Computed values

| crystal | symmetry | method | net magnetic moment [μB per atom] |
|---|---|---|---|
| CuBS₃ | Cc, No. 9 | r2SCAN | 0.00 |
| Bi₃SeS₂I₃ | P31m, No. 157 | r2SCAN+D4 | 0.00 |